Simulation summary

We ran PBE on ordered Ge0.75Sn0.25 in C2/m and found that its crystallographic density Dx is 5.204 g/cc, its average nearest-neighbour interatomic distance is 2.544 Å, its unit cell dimension a is 8.475 Å, its unit-cell parameter b is 8.481 Å, its unit-cell parameter c is 7.312 Å and its conventional unit-cell parameter β is 125.2 deg. When ordered Hf0.25Zr0.75Se2 in I-42m is calculated with PBE, the crystallographic density Dx is 6.166 g/cc, the average nearest-neighbour interatomic distance is 2.656 Å, the unit cell dimension a is 6.571 Å, the unit-cell parameter c is 13.52 Å and the average Se-site bond length (2 nearest neighbors) is 2.691 Å.